Computed values

* ordered Ba₂Sb₀.₇₅P₀.₂₅ (Amm2): PET-MAD-S 1.6 (machine-learned potential) (remark: doubtful: the cell and its end members may not have kept one structure) energy of mixing from Ba2Sb and Ba2P in the I4/mmm structure 14.32 meV/atom